Simulation summary

compound & system & functional & result \\
\hline
gaseous Ti(SiH3)(NMe2)3⁻ & doublet, anion of: tris(dimethylamido)(silyl)titanium & ωB97X-D3(BJ) & Hirshfeld charge on the Ti atom 0.34 e; Hirshfeld charge on the silyl ligand -0.41 e; least positive Hirshfeld charge on one dimethylamido ligand -0.32 e; most positive Hirshfeld charge on one dimethylamido ligand -0.29 e; Hirshfeld spin population on the Ti atom 0.89; Hirshfeld spin population on the silyl ligand 0.03 \\
gaseous Ti(OMe)3(OSiMe3) & name: trimethoxo(trimethylsiloxo)titanium & ωB97X-D3(BJ) & Hirshfeld charge on the Ti atom 0.68 e; Hirshfeld charge on each methoxo ligand -0.16 e; Hirshfeld charge on the trimethylsiloxo ligand -0.21 e \\